Simulation summary

At the r²SCAN on an unrelaxed geometry taken from a crystal level, gaseous Cu(tmeda)(C6F12O3) (C6F12O3 has SMILES [O-]C(OC([O-])(C(F)(F)F)C(F)(F)F)(C(F)(F)F)C(F)(F)F) (from the P1 crystal, 2 f.u. per primitive cell) shows an energy of the S = 3/2 state relative to the S = 1/2 state of 538 kJ/mol.